Computed values

PBEsol predicts that zinc metagermanate (ZnGeO₃) (Cm, #8) has a crystal density of 5.650 g cm⁻³, an average nearest-neighbor distance ⟨d_NN⟩ of 1.843 Å, a unit cell dimension a of 12.47 Å, a cell parameter along the b axis of 2.985 Å, a lattice constant c of 6.070 Å and a cell angle beta (conventional cell) of 104.5 deg.
PBE+D3(BJ) predicts that WReS₂Te₂ (Pm, #6) has a density of states N(E) averaged over approximately E_F ± 0.2 eV of 0.437 states/eV per atom.
LDA gives a freestanding sheet of 2H-niobium disulphide (N = 3 layers) a work function φ of 6.32 eV.
revPBE gives the (110) MoGeSi surface (I4mm, #107) (film 4.6 angstroms in thickness) a work function φ of 4.27 eV.
LDA gives pentascandium octachloride (Sc₅Cl₈) (C2/m, #12) (remark: doubtful) a density of states N(E) averaged over approximately E_F ± 0.4 eV of 0.389 states/eV per atom.
PBE predicts that Zr₂Ag (I4/mmm, #139) (remark: doubtful: it includes the strain energy of another functional's geometry) has a formation energy per atom of -0.09 eV per atom.
LDA predicts that the (100) Cu₃Al surface (Pmmn, #59) (film 8.3 angstroms in thickness) has a work function φ of 5.06 eV.
PBE gives Sc₂AlN₃ (P3̄m1, #164) a unit cell dimension a of 3.101 Å, a lattice constant c of 7.539 Å, a crystal density of 4.203 g cm⁻³, an average nearest-neighbor distance ⟨d_NN⟩ of 2.171 Å and a closest atom–atom distance of 2.121 Å.
PET-OMAD-S+D3(BJ) (machine-learned potential) gives MgZnCl₄ (C2/m, #12) a Voigt–Reuss–Hill shear modulus of 12.87 GPa, a VRH Young's modulus of 33.14 GPa and a Poisson's ratio ν_H in the Hill approximation of 0.287.
r2SCAN+rVV10 gives neutral antisite S on the Se sublattice (S_Se) (next to 3 W) in W₃MoS₆Se₂ (Cm, #8) (pure-element reservoirs, 36-atom supercell) (remark: doubtful: it includes the strain energy of another functional's geometry) a formation energy of -0.62 eV.
PBE+D3(BJ) gives In4TeSe2S (P3m1) a unit cell dimension a of 4.060 Å and a lattice constant c of 16.69 Å.
PBE gives a freestanding sheet of TiSTe (+3% in-plane biaxial strain) a calculated electronic gap between occupied and empty levels of 0.000 eV.
MACE-MPA-0 (machine-learned potential) predicts that InGaP2 (Pmn21) has a formation energy per atom of -0.31 eV per atom.
RPBE predicts that a neutral Si-site vacancy (V_Si) (next to 4 Ge) in Ge₂Si (P3m1, #156) (36-atom cell, Si-rich growth conditions) (remark: doubtful: it includes the strain energy of another functional's geometry) has a formation energy of 2.16 eV.
PBE predicts that substitutional In on the Sn site (In_Sn) in zinc tin trioxide (ZnSnO₃) (R3c, #161) (1/8 substitution) has an energy of substitution of 1.94 eV.
Measurements on undoped GaAs (phase not stated) find a band gap of 1.4 eV (n+ layer, rounded value). PBEsol gives substitutional Si on the Ga site (Si_Ga) in gallium(III) arsenide (GaAs) (Cmc2₁, #36) (+1% biaxial strain in the (101̄0) plane, 1/16 doping) a calculated largest E_g near the Fermi energy of 0.209 eV and a calculated electronic gap between occupied and empty levels of 0.000 eV.
PBEsol predicts that neutral interstitial Cu (Cuᵢ) in SnSi₄C₅ (Cm, #8) (30-atom host supercell) has a largest displacement of a host atom of 0.216 Å.
r2SCAN predicts that Mn substituting for Ni in NiSi2 (Fm-3m) (1 in 8) (remark: doubtful: it includes the strain energy of another functional's geometry) has an energy of substitution of 0.12 eV.
PBEsol predicts that substitutional Pb on the Re site (Pb_Re) in Ti₂ReB₂ (P4/mbm, #127) (1/6 substitution) has a density of states N(E) averaged over approximately E_F ± 0.4 eV of 0.304 states/eV per atom.
PBEsol gives a neutral Si-site vacancy (V_Si) in beta-trisilicon tetranitride (28-atom cell, N-rich growth conditions) a formation energy of 8.97 eV.
rev-vdW-DF2 predicts that a freestanding sheet of TiZrSnS₆ (remark: doubtful: it includes the strain energy of another functional's geometry) has a formation energy per atom of -1.11 eV per atom.
HSE06+D3(BJ)-ATM gives MgZn₅O₆ (Cm, #8) a calculated largest E_g near the Fermi energy of 2.891 eV and a calculated electronic gap between occupied and empty levels of 2.891 eV.
PW91 gives Hf2ZrTiO8 (I-4) (remark: doubtful: it includes the strain energy of another functional's geometry) a ΔH_mix relative to Zr₃TiO₈ (I4̄2m) and Hf₃TiO₈ (I4̄2m) of 0.260 meV atom⁻¹.
PBEsol predicts that CdZn₂SSe₂ (Cm, #8) (remark: doubtful: it includes the strain energy of another functional's geometry) has a formation energy per atom of -0.65 eV per atom.